Simulation summary

Within r²SCAN ΔSCF, a Zn atom (neighbours O at 1.94, 1.97 and 2.01 Å; H at 1.63 Å; nearest metal Zn at 2.86 Å; 1.63 Å from the defect) at an O vacancy holding two H (charge 0; as two H on metals; the missing O was bonded to 2 In and 2 Zn; nearest metals Zn at 2.1 Å, Zn at 2.1 Å, In at 2.2 Å, In at 2.8 Å and Zn at 3.2 Å) in amorphous oxide of In and Zn in the atomic ratio 1:5 (remark: not checked against measurements; a learned potential made the glass) is found to have a Zn 2p XPS binding energy shift vs. the mean over Zn atoms in the defect-free film of 0.03 eV.
Within r²SCAN ΔSCF, a Zn atom (neighbours O at 1.98, 2.01, 2.08 and 2.12 Å; H at 1.68 Å; nearest metal Zn at 2.74 Å; 1.68 Å from the defect) at an O vacancy holding one H (charge -1; as H on metal; the missing O was bonded to 1 In, 1 Ga and 1 Zn; nearest metals Ga at 1.5 Å, In at 1.9 Å, Zn at 2.4 Å, Ga at 3.4 Å and Ga at 3.6 Å) in a-InGaZnO (In:Ga:Zn = 2:1:1) (remark: not checked against measurements; a learned potential made the glass; it may ionize in a larger cell; metals trap two of the electrons, and in HSE06 such forms are almost never as stable as charge +1; without the cell's charged background, about 0.2 eV higher per unit of positive charge) is found to have a Zn 2p XPS binding energy shift vs. the mean over Zn atoms in the defect-free film of -0.30 eV.
A Zn atom (with a share of the trapped electrons; neighbours O at 1.91, 2.16 and 2.23 Å; nearest metal Ga at 2.35 Å; 2.37 Å from the defect) at interstitial H (charge -1; as a hydroxyl; nearest metals Ga at 2.2 Å, Zn at 2.4 Å, Zn at 2.5 Å, Ga at 2.5 Å and Zn at 2.6 Å) in a-InGaZnO (In:Ga:Zn = 1:2:1) was studied in LAK ΔSCF on r²SCAN geometries (remark: not checked against measurements; a learned potential made the glass; metals trap two of the electrons, and in HSE06 such forms are almost never as stable as charge +1; includes a lasting rearrangement of the glass; without the cell's charged background, about 0.2 eV higher per unit of positive charge), where its Zn 2p XPS binding energy shift vs. the mean over Zn atoms in the defect-free film equals -0.38 eV.
A Zn atom (with a share of the trapped electrons; neighbours O at 2.03, 2.09 and 2.36 Å; nearest metal Zn at 2.40 Å; 2.82 Å from the defect) at an O vacancy holding one H (charge -1; as H on metal; the missing O was bonded to 2 Ga and 2 Zn; nearest metals Ga at 1.7 Å, Zn at 2.1 Å, Ga at 2.3 Å, Zn at 2.4 Å and Zn at 2.8 Å) in amorphous oxide of Ga and Zn in the atomic ratio 1:1 was studied in r²SCAN ΔSCF (remark: not checked against measurements; a learned potential made the glass; it may ionize in a larger cell; metals trap two of the electrons; without the cell's charged background, about 0.2 eV higher per unit of positive charge), where its Zn 2p XPS binding energy shift vs. the mean over Zn atoms in the defect-free film equals -0.18 eV.
A Zn atom (bonded to 4 O at 1.97 to 2.03 Å; 1.9 Å from the defect's centre; 4.1 Å into the amorphous InGaZnO4 from the interface) at an O vacancy (charge +2; 3.9 Å into the amorphous InGaZnO4 from the interface) in a stack of bilayer of a-Al2O3 on top of a-InGaZnO4 was studied in r²SCAN ΔSCF on HSE06 geometries (remark: atoms' shifts narrowly missed their lab check; one small model of the interface; includes a wider rearrangement of the stack; an unsure alignment), where its Zn 2p CLS vs. the same atom with the defect absent equals 0.14 eV.
A Zn atom (neighbours O at 1.93, 1.95, 2.02 and 2.02 Å; nearest metal Zn at 2.77 Å) in amorphous In-Ga-Zn oxide (In:Ga:Zn = 1:3:6) (defect-free, quenched sample 7) was studied in r²SCAN ΔSCF (remark: not checked against measurements; a learned potential made the glass), where its Zn 2p XPS binding energy shift vs. the mean over Zn atoms in the defect-free film equals 0.15 eV.
Within HSE06 ΔSCF on r²SCAN geometries, a Zn atom (neighbours O at 1.96, 1.98, 2.09, 2.13 and 2.17 Å; nearest metal In at 2.85 Å) in a-InGaZnO (In:Ga:Zn = 2:1:2) (quenched sample no. 7, free of defects) (remark: not checked against measurements; a learned potential made the glass) is found to have a Zn 2p XPS binding energy shift vs. the mean over Zn atoms in the defect-free film of -0.36 eV.
Au on Zn's site in zinc-blende ZnSe (F-43m) (charge -1, atom: Zn with 4 Se at 2.41 to 2.47 Å, 4.0 Å from the defect) was studied in HSE06 ΔSCF on r²SCAN geometries (remark: such values missed their lab check, which had only other elements), where its Zn 2p core-level binding energy shift from the defect-free crystal equals -0.43 eV.
A Zn atom (neighbours O at 1.93, 1.93, 1.95 and 2.07 Å; nearest metal Zn at 2.71 Å; 2.78 Å from the defect) at interstitial H (charge +1; as a hydroxyl; nearest metals In at 2.7 Å, In at 2.8 Å, Zn at 2.8 Å, Zn at 2.8 Å and Ga at 3.1 Å) in a-InGaZnO (In:Ga:Zn = 2:1:3) was studied in r²SCAN ΔSCF (remark: not checked against measurements; a learned potential made the glass; includes a lasting rearrangement of the glass; without the cell's charged background, about 0.2 eV higher per unit of positive charge), where its Zn 2p XPS binding energy shift vs. the mean over Zn atoms in the defect-free film equals 0.06 eV.
A Zn atom (bonded to 4 O at 1.92 to 2.20 Å; 2.9 Å from the defect's centre; 1.8 Å into the amorphous In3GaZn2O8 from the interface) at an In vacancy with added H (charge 0; 1.7 Å into the amorphous In3GaZn2O8 from the interface) in a stack of amorphous Al2O3 on amorphous In3GaZn2O8 was studied in PBEsol ΔSCF on HSE06 geometries (remark: atoms' shifts narrowly missed their lab check; one small model of the interface), where its core-level shift (CLS) of Zn 2p from its mean binding energy inside the pristine (defect-free) amorphous In3GaZn2O8 equals 0.16 eV, its initial-state (IS) core-level shift ΔEIS of Zn 2p, with the mean binding energy inside the defect-free amorphous In3GaZn2O8 taken as zero equals -0.04 eV and its Zn 2p CLS, screening part (ref. mean line inside defect-free a-In3GaZn2O8) equals 0.20 eV.
Within r²SCAN ΔSCF, a Zn atom (neighbours O at 1.92, 1.94 and 2.01 Å; H at 1.70 Å; nearest metal Zn at 2.70 Å; 1.7 Å from the defect) at an O vacancy holding one H (charge +1; as H on metal; the missing O was bonded to 2 In and 2 Zn; nearest metals Zn at 1.9 Å, Zn at 2.2 Å, In at 2.4 Å, In at 2.4 Å and Zn at 3.1 Å) in amorphous oxide of In and Zn in the atomic ratio 1:3 (remark: not checked against measurements; a learned potential made the glass; without the cell's charged background, about 0.2 eV higher per unit of positive charge) is found to have a Zn 2p XPS binding energy shift vs. the mean over Zn atoms in the defect-free film of 0.56 eV.
A Zn atom (neighbours O at 1.94, 2.02 and 2.10 Å; H at 1.63 Å; nearest metal Ga at 2.86 Å; 1.63 Å from the defect) at an O vacancy holding two H (charge +2; as one H on metal and a hydroxyl; the missing O was bonded to 2 Ga and 2 Zn; nearest metals Ga at 1.9 Å, Zn at 1.9 Å, Ga at 2.4 Å, Zn at 2.5 Å and Zn at 3.3 Å) in amorphous oxide of Ga and Zn in the atomic ratio 2:1 was studied in LAK ΔSCF on r²SCAN geometries (remark: not checked against measurements; a learned potential made the glass; without the cell's charged background, about 0.2 eV higher per unit of positive charge), where its Zn 2p XPS binding energy shift vs. the mean over Zn atoms in the defect-free film equals 0.57 eV.
Within HSE06 ΔSCF, a Zn atom (bonded to 5 O at 2.02 to 2.29 Å; 2.4 Å from the defect's centre; 0.6 Å into the amorphous In3GaZn2O8 from the interface) at an O vacancy with added H (charge +3; 1.1 Å into the amorphous In3GaZn2O8 from the interface) in a stack of bilayer of a-HfO2 on top of a-In3GaZn2O8 (remark: atoms' shifts narrowly missed their lab check; one small model of the interface; includes a wider rearrangement of the stack; atoms move off their sites; the passivant doesn't stay bonded at the defect) is found to have a Zn 2p CLS vs. the same atom with the defect absent of 0.81 eV.
Within r²SCAN ΔSCF, a Zn atom (neighbours O at 1.84, 1.88 and 1.89 Å; nearest metal Zn at 2.94 Å; 2.34 Å from the defect) at an O vacancy (charge +2; the missing O was bonded to 1 In and 3 Zn; nearest metals Zn at 2.2 Å, In at 2.3 Å, Zn at 2.3 Å, Zn at 2.9 Å and Zn at 3.7 Å) in a-InGaZnO (In:Ga:Zn = 5:1:6) (remark: not checked against measurements; a learned potential made the glass; includes a lasting rearrangement of the glass; without the cell's charged background, about 0.2 eV higher per unit of positive charge) is found to have a Zn 2p XPS binding energy shift vs. the mean over Zn atoms in the defect-free film of 0.94 eV.
The (Vac(S)–Cl(S)) defect complex in sphalerite (ZnS) (charge +1, atom: Zn with 2 S at 2.47 Å, 1 Cl at 2.85 Å and 2 Zn at 2.85 Å, 1.5 Å from the defect) was studied in PBEsol ΔSCF on r²SCAN geometries (remark: such values missed their lab check, which had only other elements), where its Zn 2p core-level binding energy shift from the defect-free crystal equals 0.57 eV.
Within PBEsol ΔSCF on HSE06 geometries, a Zn atom (bonded to 4 O at 1.95 to 2.19 Å and 1 Cl at 2.38 Å; bonded to the added Cl; 2.2 Å into the amorphous InGaZnO4 from the interface) at an O vacancy with added Cl (charge +1; 3.3 Å into the amorphous InGaZnO4 from the interface) in a stack of bilayer of a-SiO2 on top of a-InGaZnO4 (remark: atoms' shifts narrowly missed their lab check; one small model of the interface; includes a wider rearrangement of the stack) is found to have a Zn 2p CLS vs. the same atom with the defect absent of 0.68 eV, a ΔEB^initial(Zn 2p) vs. the same atom without the defect of 0.69 eV and a final-state contribution to the Zn 2p core-level shift relative to the same atom without the defect of -0.01 eV.
Within HSE06 ΔSCF on r²SCAN geometries, a Zn atom (with a share of the trapped electrons; neighbours O at 1.90, 2.03 and 2.09 Å; nearest metal Zn at 2.43 Å; 2.95 Å from the defect) at interstitial H (charge -1; as a hydroxyl; nearest metals Zn at 2.5 Å, Zn at 2.5 Å, In at 2.7 Å, In at 2.9 Å and Zn at 3.0 Å) in amorphous oxide of In and Zn in the atomic ratio 1:2 (remark: not checked against measurements; a learned potential made the glass; it may ionize in a larger cell; metals trap two of the electrons, and in HSE06 such forms are almost never as stable as charge +1; includes a lasting rearrangement of the glass; without the cell's charged background, about 0.2 eV higher per unit of positive charge) is found to have a Zn 2p XPS binding energy shift vs. the mean over Zn atoms in the defect-free film of -0.06 eV.
A Zn atom (with a share of the trapped electrons; neighbours O at 2.00, 2.05 and 2.12 Å; nearest metal Zn at 2.61 Å; 1.41 Å from the defect) at an O vacancy (charge 0; the missing O was bonded to 1 Ga and 3 Zn; nearest metals Zn at 1.4 Å, Zn at 1.8 Å, Zn at 1.9 Å, Ga at 3.0 Å and Zn at 3.4 Å) in amorphous Ga-Zn oxide (Ga:Zn = 1:5) was studied in LAK ΔSCF on r²SCAN geometries (remark: not checked against measurements; a learned potential made the glass; includes a lasting rearrangement of the glass), where its Zn 2p XPS binding energy shift vs. the mean over Zn atoms in the defect-free film equals -0.21 eV.
Within r²SCAN ΔSCF, a Zn atom (with a share of the trapped electrons; neighbours O at 2.02, 2.12 and 2.18 Å; nearest metal Ga at 2.40 Å; 1.76 Å from the defect) at an O vacancy holding one H (charge -1; as H on metal; the missing O was bonded to 2 Ga and 1 Zn; nearest metals Zn at 1.8 Å, Ga at 1.9 Å, Ga at 2.1 Å, Zn at 2.7 Å and Ga at 3.4 Å) in amorphous oxide of Ga and Zn in the atomic ratio 1:2 (remark: not checked against measurements; a learned potential made the glass; metals trap two of the electrons, and in HSE06 such forms are almost never as stable as charge +1; without the cell's charged background, about 0.2 eV higher per unit of positive charge) is found to have a Zn 2p XPS binding energy shift vs. the mean over Zn atoms in the defect-free film of 0.27 eV.
Within LAK ΔSCF on r²SCAN geometries, a Zn atom (neighbours O at 2.03, 2.06, 2.09, 2.12 and 2.22 Å; nearest metal In at 3.07 Å) in amorphous In-Ga-Zn oxide (In:Ga:Zn = 3:1:1) (defect-free, quenched sample 6) (remark: not checked against measurements; a learned potential made the glass) is found to have a Zn 2p XPS binding energy shift vs. the mean over Zn atoms in the defect-free film of 0.18 eV.
A Zn atom (neighbours O at 1.92, 1.97, 2.02 and 2.03 Å; nearest metal In at 2.91 Å; 1.92 Å from the defect) at an O vacancy (charge +2; the missing O was bonded to 2 In and 1 Zn; nearest metals Zn at 1.9 Å, In at 1.9 Å, In at 2.3 Å, In at 3.1 Å and In at 3.2 Å) in amorphous In-Ga-Zn oxide (In:Ga:Zn = 4:1:1) was studied in HSE06 ΔSCF on r²SCAN geometries (remark: not checked against measurements; a learned potential made the glass; without the cell's charged background, about 0.2 eV higher per unit of positive charge), where its Zn 2p XPS binding energy shift vs. the mean over Zn atoms in the defect-free film equals 0.09 eV.
Within LAK ΔSCF on r²SCAN geometries, a Zn atom (with a share of the trapped electrons; neighbours O at 2.06, 2.16, 2.17 and 2.26 Å; nearest metal Ga at 2.60 Å; 1.94 Å from the defect) at an O vacancy holding one H (charge -1; as H on metal; the missing O was bonded to 2 Ga and 1 Zn; nearest metals Ga at 1.4 Å, Zn at 1.9 Å, Ga at 2.3 Å, Ga at 3.0 Å and Zn at 3.4 Å) in amorphous InGaZnO4 (remark: not checked against measurements; a learned potential made the glass; it may ionize in a larger cell; metals trap two of the electrons, and in HSE06 such forms are almost never as stable as charge +1; without the cell's charged background, about 0.2 eV higher per unit of positive charge) is found to have a Zn 2p XPS binding energy shift vs. the mean over Zn atoms in the defect-free film of -0.49 eV.
Within r²SCAN ΔSCF, a Zn atom (neighbours O at 1.86, 1.86 and 1.87 Å; nearest metal Zn at 2.93 Å; 2.38 Å from the defect) at an O vacancy (charge +2; the missing O was bonded to 1 Ga and 2 Zn; nearest metals Zn at 2.4 Å, Zn at 2.5 Å, Ga at 3.0 Å, Zn at 3.1 Å and Ga at 3.3 Å) in amorphous In-Ga-Zn oxide (In:Ga:Zn = 1:1:2) (remark: not checked against measurements; a learned potential made the glass; without the cell's charged background, about 0.2 eV higher per unit of positive charge) is found to have a Zn 2p XPS binding energy shift vs. the mean over Zn atoms in the defect-free film of 0.59 eV.
Within HSE06 ΔSCF on r²SCAN geometries, a Zn atom (neighbours O at 1.89, 1.94, 1.96 and 2.34 Å; nearest metal Ga at 2.89 Å) in a-InGaZnO (In:Ga:Zn = 2:3:1) (quenched sample no. 3, free of defects) (remark: not checked against measurements; a learned potential made the glass) is found to have a Zn 2p XPS binding energy shift vs. the mean over Zn atoms in the defect-free film of -0.20 eV.